DFT results

a fit to the RPA's screening (on r2SCAN's bands) predicts that bismuth zinc oxide (BiZnO3) in R3 has an inverse screening length μ of 1.38 Å⁻¹. a fit to the RPA's screening (on r2SCAN's bands) predicts that SrAg2GeS4 in I222 has an inverse screening length μ of 1.27 Å⁻¹. a fit to the RPA's screening (on r2SCAN's bands) predicts that stannite CuZn2InS4 in I-42m has an inverse screening length μ of 1.26 Å⁻¹. a fit to the RPA's screening (on r2SCAN's bands) predicts that calcium titanium oxide (Ca2Ti3O8) in C2/m has an inverse screening length μ of 1.40 Å⁻¹. a fit to the RPA's screening (on r2SCAN's bands) gives yttrium indium selenide (YInSe2) in R-3m an inverse screening length μ of 1.20 Å⁻¹. a fit to the RPA's screening (on r2SCAN's bands) predicts that B20 osmium monosilicide has an inverse screening length μ of 1.51 Å⁻¹. a fit to the RPA's screening (on r2SCAN's bands) gives double perovskite lanthanum magnesium titanate an inverse screening length μ of 1.45 Å⁻¹. a fit to the RPA's screening (on r2SCAN's bands) gives Be4Te3Se in P-4m2 an inverse screening length μ of 1.23 Å⁻¹. a fit to the RPA's screening (on r2SCAN's bands) predicts that monoclinic lanthanum borate has an inverse screening length μ of 1.43 Å⁻¹. a fit to the RPA's screening (on r2SCAN's bands) gives lithium orthoantimonate (Li3SbO4) in I-43m an inverse screening length μ of 1.41 Å⁻¹. a fit to the RPA's screening (on r2SCAN's bands) gives zinc-blende beryllium sulphide an inverse screening length μ of 1.33 Å⁻¹. a fit to the RPA's screening (on r2SCAN's bands) gives InGa2Sb3 in Cc an inverse screening length μ of 1.13 Å⁻¹. a fit to the RPA's screening (on r2SCAN's bands) gives magnesium mercury telluride (MgHg2Te3) in Imm2 an inverse screening length μ of 1.10 Å⁻¹. a fit to the RPA's screening (on r2SCAN's bands) gives tantala (Ta2O5) in C2 an inverse screening length μ of 1.44 Å⁻¹. a fit to the RPA's screening (on r2SCAN's bands) predicts that Y2BeAlBO7 in P2_1 has an inverse screening length μ of 1.46 Å⁻¹. a fit to the RPA's screening (on r2SCAN's bands) predicts that lithium cyanide (LiCN) in Pnma has an inverse screening length μ of 1.26 Å⁻¹. a fit to the RPA's screening (on r2SCAN's bands) predicts that AgAl3Sb2Te2 in P-4m2 has an inverse screening length μ of 1.14 Å⁻¹. a fit to the RPA's screening (on r2SCAN's bands) gives ilmenite-type sodium bismuthate(V) an inverse screening length μ of 1.29 Å⁻¹. a fit to the RPA's screening (on r2SCAN's bands) gives As2S5 in Fdd2 an inverse screening length μ of 1.13 Å⁻¹. a fit to the RPA's screening (on r2SCAN's bands) predicts that calcium mercury oxide (CaHgO2) in R-3m has an inverse screening length μ of 1.33 Å⁻¹. a fit to the RPA's screening (on r2SCAN's bands) predicts that copper beryllium gallium selenide (CuBeGaSe3) in Cm has an inverse screening length μ of 1.24 Å⁻¹. a fit to the RPA's screening (on r2SCAN's bands) gives BiGaTeO6 in P312 an inverse screening length μ of 1.38 Å⁻¹. a fit to the RPA's screening (on r2SCAN's bands) predicts that PbTi3O7 in P21/m has an inverse screening length μ of 1.38 Å⁻¹. a fit to the RPA's screening (on r2SCAN's bands) gives GaSi2O6 in P-1 an inverse screening length μ of 1.40 Å⁻¹. a fit to the RPA's screening (on r2SCAN's bands) predicts that UTiNb2O10 in Fddd has an inverse screening length μ of 1.35 Å⁻¹. a fit to the RPA's screening (on r2SCAN's bands) gives neodymium gallium oxide (Nd3GaO6) in Cmc2_1 an inverse screening length μ of 1.36 Å⁻¹. a fit to the RPA's screening (on r2SCAN's bands) predicts that CaGaO(BO3) in Ccc2 has an inverse screening length μ of 1.37 Å⁻¹. a fit to the RPA's screening (on r2SCAN's bands) predicts that barium hafnium oxide (Ba3Hf2O7) in I4/mmm has an inverse screening length μ of 1.40 Å⁻¹. a fit to the RPA's screening (on r2SCAN's bands) gives stibnite antimony sulfide in Pnma an inverse screening length μ of 1.23 Å⁻¹. a fit to the RPA's screening (on r2SCAN's bands) predicts that Lu2O2(O2) in C2/m has an inverse screening length μ of 1.51 Å⁻¹. a fit to the RPA's screening (on r2SCAN's bands) predicts that chalcopyrite ZnSnP2 in I-42d has an inverse screening length μ of 1.22 Å⁻¹. a fit to the RPA's screening (on r2SCAN's bands) gives La8Nb7VO32 in P2 an inverse screening length μ of 1.39 Å⁻¹.